Simulation summary

Crystal; Space group; Case; Theory; Result
(100)-oriented Ru3TaTi2 surface; Cmmm, no. 65; thickness t = 8.7 Å; DFT-PBEsol; electronic density of states near the Fermi level (within about 0.2 eV) 0.738 states/eV per atom
Hf2ZnC; Cmcm; -; DFT (r2SCAN); electronic density of states near the Fermi level (within about 0.2 eV) 0.373 states/eV per atom
In3Mg2Ca3; Immm, no. 71; -; DFT-PBEsol; electronic density of states near the Fermi level (within about 0.2 eV) 0.433 states/eV per atom
(100)-oriented MnPdCaGe2 surface; I-4m2, no. 119; thickness t = 4.1 Å; DFT-PBEsol; "electronic density of states near the Fermi level (within about 0.2 eV) 0.634 states/eV per atom; maximum local spin moment 3.526 μB"